Computed values

When InGaSe2 in R3m is calculated with PET-OMat-S+D3(BJ) (machine-learned potential), the second-order elastic constant C44 is 10.64 GPa. When Pd₂Pb₃ in P-3m1, no. 164 is calculated with PET-MAD-S 1.6 (machine-learned potential), the second-order elastic constant C44 is 17.70 GPa, the Poisson's ratio (Hill) is 0.410, the longitudinal wave velocity of the polycrystalline aggregate is 2.699 km s⁻¹, the transverse acoustic velocity vT in polycrystalline form is 1.056 km s⁻¹ and the elastic-constant Debye temperature TD is 123.5 K.